Calculated properties

According to PET-OMat-S (machine-learned potential), Ti2RhNiAg2Al2 (Fmm2) has a shear sound speed (polycrystalline) of 2.029 km/s and a θD from elastic constants of 274.8 K.